{"compound": "Ga1 La1 O5 Zr1", "space_group": "C2/c", "method": "r2SCAN", "electrons per atom (filled shells, La 5d)": 1.0, "band centre from the valence band top (filled shells, La 5d) [eV]": -2.13, "electrons per atom (filled shells, La 4f)": 0.2, "band centre from the valence band top (filled shells, La 4f) [eV]": -1.22, "electrons per atom (filled shells, Ga 4s)": 0.5, "band centre from the valence band top (filled shells, Ga 4s) [eV]": -4.99}